Computed values

With B3LYP, we obtain for hexagonal YH3O3 a calculated widest gap near the Fermi level of 5.939 eV and a calculated gap between filled and empty levels of 5.939 eV. Calculations on a neutral Te vacancy (V_Te) (site 2 of 5) in a sheet of BiSb3SeTe5 (20-atom host supercell) with HSE06@PBE yield a calculated widest gap near the Fermi level of 0.349 eV and a calculated gap between filled and empty levels of 0.341 eV.